Computed values

With HISS, we obtain for a pair made of a zinc-on-gallium antisite and tin incorporated on the gallium sublattice in InGaZnO4 (IGZO) (space group P2/m) (with its cations ordered, net spin 1 μB at charge +1 and 0 μB at charge 0) a generalized coordinate change ΔQ, charge states +1/0 of 3.40 amu^½ Å and a maximum ionic displacement between the +1 and 0 charge states of 0.19 Å.